First-principles data

When Ta$_3$PbS$_6$ (#193) is calculated with r2SCAN, the equilibrium crystal shape (ECS) elongation is 1, the largest {hkl} Wulff area fraction is 60 % and the weighted surface energy of the Wulff shape is 0.55 J m-2. When TiNF (Pmmn) is calculated with optB86b-vdW, the theoretical density is 3.85 g/cm³ and the decomposition energy (negative if stable) is 74 meV per atom.